Calculations on a neutral Pt-on-Mo antisite in Ti3Mo2Pt [P4/mmm] (24-atom cell, from the pure elements) with SevenNet-0 (machine-learned potential) yield a ΔE<sub>f</sub> of -1.50 eV.
Calculations on the B<sub>i</sub><sup>×</sup> defect in Sc<sub>2</sub>TiNi<sub>9</sub> [P4/mmm] (48-atom supercell, referenced to the pure elements) with r2SCAN+rVV10 (remark: doubtful: it includes the strain energy of another functional's geometry) yield a ΔE<sub>f</sub> of -2.31 eV.